Simulation summary

1. monoclinic HfO2, Si–H defect pair (Si_{Hf}–H_{i}), charge 0, spin 1/2, about C1 symmetry, nucleus: O with 1 Si at 1.64 Å and 2 Hf at 2.11 to 2.21 Å, 1.64 Å from the atom with the most spin: HSE06 hybrid DFT (remark: this charge is never the stable one) net p spin on the atom (in its PAW sphere) 0.036 electrons
2. quartz (SiO2) (P3_221), N–H defect pair (N_{O}–H_{i}), charge -1, spin 1/2, about C1 symmetry, nucleus: O with 2 Si at 1.60 to 1.68 Å, 2.73 Å from the atom with the most spin: HSE06 hybrid DFT (remark: this charge is never the stable one) net p spin on the atom (in its PAW sphere) 0.054 electrons